First-principles data

Sr2ZnO2Br2 (C2/m, monoclinic) (+1% biaxial strain in (100), no Poisson relaxation) was studied in DFT (PBEsol), where its static dielectric constant equals 12.7. In3Ga2As4Sb (R3m, rhombohedral) was studied in optB88-vdW (remark: doubtful: it includes the strain energy of another functional's geometry), where its formation energy equals -0.18 eV per atom. Within DSH, Cs2H2S (I4/mmm, tetragonal) (at the lattice parameters of Rb2H2S) is found to have a computed band gap of 4.53 eV. Within HSE06+BSE, CsInMo2O8 (P-3m1, trigonal) (at the lattice parameters of RbInMo2O8) is found to have a binding energy of the lowest direct exciton of 2.442 eV, an energy of the lowest bright exciton of 4.084 eV and a refractive index at 589 nm with excitons of 1.823.